Calculated properties

compound; case; method; remark; result
surface reaction AlI₃(ads) + ScBr₃(ads) → AlBrI₃(ads) + ScBr₂(ads) on Al/Sc-terminated Al₃Sc(111); -; r2SCAN+rVV10//rev-vdW-DF2; this method puts whole depositions too far uphill; energy of reaction with all species adsorbed separately 1.56 eV
the reaction Ti(CH3)2Cp2* → Ti(CH3)Cp2* + CH3* on Al-terminated Al3Ti(110); -; optB88-vdW//rev-vdW-DF2; this method puts whole depositions too far uphill; energy of reaction with all species adsorbed separately -0.34 eV
the reaction Ir(CH2CHCH2)3* → Ir(CH2CHCH2)2* + CH2CHCH2* on Si-terminated IrSi(011) (axes b < a < c); -; RPBE//rev-vdW-DF2; this method puts whole depositions too far uphill; energy of reaction with all species adsorbed separately -1.35 eV
BHCl* dissociation to BH* + Cl* at the (211) surface of rhodium; -; rev-vdW-DF2; not checked against measurements; energy of reaction with all species adsorbed separately -0.74 eV
AlCl* + * → Al* + Cl* on Co(0001), with * a surface site; -; RPBE//rev-vdW-DF2; this method puts whole depositions too far uphill; energy of reaction with all species adsorbed separately 0.92 eV
SiO₂(101) surface (α-cristobalite) bearing 4.9 OH/nm² as single silanols; reaction O-H* + Hf(NEt2)4 → O-Hf(NEt2)3* + HNEt2 (first ligand exchange), 1.63 nm² cell; r2SCAN+rVV10; "not checked against measurements; other bonds change too"; reaction energy from separated reactants to separated products -2.78 eV
vitreous MgSiO₃; reaction Si-O + HF → Si-F + H-O of one molecule with one Si-O bond, at one 1.65 Å bond picked for a low transition state, with the attacked Si bonded to 4 O, and the leaving O to 1 Si and 2 Mg at angles of 93° and 113° to the bond; PBE0-D3(BJ) on r2SCAN+rVV10 geometries; "the same calculation in r2SCAN+rVV10 missed its lab check on reaction energies; a learned potential made the glass; other bonds change too; the search is unsure in glasses with a metal; the molecule splits at another bond first"; Δ_rE relative to the infinitely separated molecule and glass, negative if exoergic -0.74 eV
decomposition of adsorbed CH₂OH to adsorbed CH₂ and adsorbed OH on the Mo(111) surface; -; rev-vdW-DF2; not checked against measurements; energy of reaction with all species adsorbed separately -1.27 eV
step Nb(CH₃O)₅* + H* → Nb(CH₃O)₄* + CH₃OH* on NbSi₂(101̄2) with Si termination; -; rev-vdW-DF2; this method puts whole depositions too far uphill; energy of reaction with all species adsorbed separately 0.79 eV
a-Si₃N₄ with 4.3 NH₂/nm² and 4.3 NH/nm²; reaction N-H* + SiMe2(nBu)(NMe2) → N-SiMe2(nBu)* + HNMe2 (SiMe2(nBu)(NMe2) = butyl(dimethylamino)dimethylsilane), 2.33 nm² cell; optB88-vdW//r2SCAN+rVV10; "not checked against measurements; its edge-sharing tetrahedra may be unusually reactive; one patch of a glass that a learned potential made; the slab has a lower form"; "reaction energy with the products still adsorbed, referenced to the separated reactants -1.24 eV; reaction energy from the separated reactants to the separated products -0.73 eV; energy cost of desorbing the volatile by-product 0.52 eV"
clean Cu(111); "reaction C8H17S* → C8H16 + SH* at a full inhibitor layer of 1-octanethiol (bound by OctSH → C8H17S* + ½ H2; 6.1 per nm²), 1.48 nm² cell"; rev-vdW-DF2//r2SCAN+rVV10; r2SCAN+rVV10 missed its lab check on layers' densities and losses; ΔE_rxn to the separated products 1.90 eV
wz-CoO(0001) with 5.7 bridging OH nm⁻², as a model of the native oxide on cobalt; "reaction C2H3O2* + H2 → AcOH + H* at a full inhibitor layer of acetic acid (bound by AcOH + OH* → C2H3O2* + H2O; 5.7 per nm²), 1.40 nm² cell"; optB88-vdW//r2SCAN+rVV10; "r2SCAN+rVV10 missed its lab check on layers' densities and losses; this method nearly closes the oxide's gap"; "reaction energy with the products still adsorbed, referenced to the separated reactants 0.53 eV; reaction energy from the separated reactants to the separated products 1.77 eV; energy cost of desorbing the volatile by-product 1.24 eV"
elementary step CH₃Cl* → CH₃* + Cl* on the Si-terminated (011) surface of PtSi (axes b < a < c); -; optB88-vdW//rev-vdW-DF2; not checked against measurements; energy of reaction with all species adsorbed separately -2.63 eV
bare Ru(0001); "reaction tBuCOOH → O2CtBu* + H* (by O-H scission; tBuCOOH = pivalic acid), 1.01 nm² cell"; optB88-vdW//r2SCAN+rVV10; not checked against measurements; adsorbed-product state energy with respect to the isolated reactants (with annealing of the surface) -2.11 eV
W(110) with 0.9 O per nm² on its terrace; etch step *WO2 + *O → WO3(g) (the W is an adatom, and takes O from the terrace), 1.13 nm² cell; RPBE//r2SCAN+rVV10; not checked against measurements; "reaction energy including product desorption 5.28 eV; reaction energy excluding product desorption 1.06 eV; energy of the desorbed gaseous product relative to its adsorbed state 4.22 eV; E_rxn to the adsorbed product (lowest-energy configuration found) 0.48 eV; desorption energy of the gaseous product relative to its most stable adsorbed state found 4.79 eV"
a-TiO₂ slab with 4.1 surface OH per nm²; "reaction O-H* + MoO2Cl2 → O-MoO2Cl* + HCl at a full inhibitor layer of 3-hexyne (bound by hexyne + H* → C6H11*; 2.7 per nm²), 1.46 nm² cell"; r2SCAN+rVV10; "not checked against measurements; one patch of a glass that a learned potential made; the separated products may be too high"; reaction energy from the separated reactants to the separated products 0.04 eV
m-ZrO₂(1̄11) hydroxylated with 4.5 bridging OH nm⁻²; "reaction [C4H9S]* + HfCl4 → Cl* + [C4H9S]HfCl3 at a full inhibitor layer of butanethiol (bound by BuSH + OH* → C4H9S* + H2O; 3.0 per nm²), 1.33 nm² cell"; HSE06-D3(BJ)//r2SCAN+rVV10; not checked against measurements; reaction energy from the separated reactants to the separated products 0.90 eV
reaction of adsorbed cyclo[CCCH₂CHCCHCH₂CH] with adsorbed O to adsorbed cyclo[CCCH₂CHCCCH₂CH] and OH on Ir(111); -; optB88-vdW//rev-vdW-DF2; not checked against measurements; energy of reaction with all species adsorbed separately 0.20 eV
p-OSG (SiCOH) with 2 CH3 per 3 Si (cell composition Si₂₇C₁₈O₄₅H₅₄); reaction Si-O + H2 → Si-H + H-O of one molecule with one Si-O bond, at one 1.64 Å bond picked for a low transition state and for a low product, with the attacked Si bonded to 3 O and 1 C, and the leaving O to 2 Si at an angle of 128° to the bond; PBE0-D3(BJ) on r2SCAN+rVV10 geometries; "the same calculation in r2SCAN+rVV10 missed its lab check on reaction energies; the glass is a bond-switching model"; Δ_rE relative to the infinitely separated molecule and glass, negative if exoergic 0.87 eV
vitreous Hf₂Si₂O₅N₂; reaction Si-O + HF → Si-F + H-O of one molecule with one Si-O bond, at one 1.64 Å bond picked for a low transition state and for a low product, with the attacked Si bonded to 3 O and 1 N, and the leaving O to 1 Si and 2 Hf at angles of 90° and 138° to the bond; r2SCAN+rVV10; "this method missed its lab check on reaction energies; a learned potential made the glass; other bonds change too; the search is unsure in glasses with a metal; the attacked bond doesn't fully break"; Δ_rE relative to the infinitely separated molecule and glass, negative if exoergic -1.03 eV
loss of one H atom from adsorbed CH₃N(CH₃)CH₂CHN(C)CH₃ to the Al/Co-terminated CoAl(110) surface, leaving CH₃N(CH₂)CH₂CHN(C)CH₃* and H*; -; optB88-vdW//rev-vdW-DF2; not checked against measurements; energy of reaction with all species adsorbed separately -0.25 eV
the reaction CH3CHCH2* → CH3CHCH* + H* on Mo/N-terminated β-Mo2N(001); -; r2SCAN+rVV10//rev-vdW-DF2; not checked against measurements; energy of reaction with all species adsorbed separately -0.07 eV
reaction Ti(CH3)(Cp)* → Ti(CH3)* + (Cp)* on N/Ti-terminated TiN(100); -; rev-vdW-DF2; this method puts whole depositions too far uphill; energy of reaction with all species adsorbed separately 1.94 eV
a-Al₂O₃ slab with 7.2 surface OH per nm²; reaction GeCl4 → GeCl3* + Cl*, 1.11 nm² cell; r2SCAN+rVV10; "not checked against measurements; a product has no bond to the surface, and might desorb; one patch of a glass that a learned potential made; the slab has a lower form"; reaction energy with the products still adsorbed, referenced to the separated reactants -1.12 eV
decomposition of adsorbed CHNH₂ to adsorbed NH₂ and adsorbed CH on Co/Si-terminated CoSi₂(110); -; r2SCAN+rVV10//rev-vdW-DF2; not checked against measurements; energy of reaction with all species adsorbed separately -0.98 eV
the reaction SiH3I* → SiH2I* + H* on Ru/Si-terminated CsCl-type RuSi(110); -; optB88-vdW//rev-vdW-DF2; "not checked against measurements; a pose with a barely broken bond is lower"; energy of reaction with all species adsorbed separately -0.20 eV
the reaction SiCl3* → SiCl2* + Cl* on Si-terminated MnP-type RhSi(011) (axes b < a < c); -; RPBE//rev-vdW-DF2; not checked against measurements; energy of reaction with all species adsorbed separately -0.79 eV
reaction AlH(iPr-amd)* → AlH* + iPr-amd* on Al-terminated θ-CuAl2(001); iPr-amd: N,N'-diisopropylacetamidinate; optB88-vdW//rev-vdW-DF2; this method puts whole depositions too far uphill; energy of reaction with all species adsorbed separately 0.09 eV
dissociation of Ta(N(CH₃)₂)* into Ta* and N(CH₃)₂* on Si-terminated TaSi₂(101̄2); -; RPBE//rev-vdW-DF2; this method puts whole depositions too far uphill; energy of reaction with all species adsorbed separately 1.09 eV
organosilicate glass (SiCOH) with one methyl group to three Si (modelled as Si30C10O55H30); reaction Si-O + HCl → Si-Cl + H-O of one molecule with one Si-O bond, mean over 3 typical bonds; r2SCAN+rVV10; "this method missed its lab check on reaction energies; the glass is a bond-switching model"; Δ_rE relative to the infinitely separated molecule and glass, negative if exoergic 0.91 eV
a-MoO₃ with 4.1 OH/nm² (Mo native oxide model); reaction Ru(tmm)(CO)3 → Ru(tmm)(CO)2* + CO (Ru(tmm)(CO)3 = tricarbonyl(trimethylenemethane)ruthenium), 1.46 nm² cell; optB88-vdW//r2SCAN+rVV10; "not checked against measurements; may be too low, as electrons probably enter the slab's coarsely sampled conduction band; one patch of a glass that a learned potential made"; "reaction energy with the products still adsorbed, referenced to the separated reactants 0.51 eV; reaction energy from the separated reactants to the separated products 0.74 eV; reaction energy between isolated reactants and isolated products, surface annealed 0.59 eV; energy cost of desorbing the volatile by-product 0.23 eV"
amorphous form of AlOF; ligand transfer F* + AlCl(CH3)2 → CH3* + AlFCl(CH3), which hands CH3 to a top Al atom (originally bonded to 4 F and 2 O), 1.39 nm² cell; RPBE//r2SCAN+rVV10; "not checked against measurements; one site of one small amorphous model; the starting site has a lower form"; "reaction energy from the separated reactants to the separated products 0.62 eV; ΔE_rxn (separated reactants → adsorbed products, before desorption) -0.32 eV; energy of the desorbed gaseous product relative to its adsorbed state 0.94 eV"